Q: What does DFT-PBEsol give for LaY₁₄Zr (space group P4/mmm, No. 123)?
A: The density of states within about 0.4 eV of the Fermi level is 1.492 states/eV per atom.